Simulation summary

* Si(100)-(2×1), with one H on each dimer atom, etch step (*Si)2(*SiH)Si(OCH3) + HF(g) → (*Si)2SiF(OCH3) + *SiH2 (HF breaking the Si-Si dimer bond), 1.18 nm² cell: HSE06-D3(BJ)//r2SCAN+rVV10 with a ωB97M-V cluster correction (remark: not checked against measurements) adsorption energy before reaction (negative if bound) -0.43 eV, reaction energy (from the separated reactants to the product) -1.56 eV
* hydroxylated (101) surface of α-cristobalite SiO₂, 4.9 OH nm⁻², all single silanols, reaction O-H* + MgCp2 → O-Mg(C5H5)* + CpH (first ligand exchange), 1.63 nm² supercell: rev-vdW-DF2//r2SCAN+rVV10 (remark: not checked against measurements) adsorption energy before reaction (negative if bound) -0.73 eV, reaction energy (from the separated reactants to the separated products) -0.40 eV, reaction energy (from the separated reactants to the separated products, at the best site found) -0.86 eV, reaction energy (from the separated reactants to the adsorbed products, before desorption) -0.98 eV, desorption energy of the gaseous product 0.58 eV